{"formula": "MnBr2", "sg": "C2/m", "case": "-0.8% isotropic strain within the (001) plane", "xc": "MS2", "net spin moment [μB/atom]": 0.00}
{"formula": "FeSb3", "sg": "Im-3", "xc": "optB86b-vdW", "net spin moment [μB/atom]": 0.25}
{"formula": "Rb2Mn6O7", "sg": "P4_2/mnm", "xc": "r²SCAN", "net spin moment [μB/atom]": 0.00}
{"formula": "CsTlCrO3", "sg": "Cmcm", "xc": "r²SCAN", "net spin moment [μB/atom]": 0.00}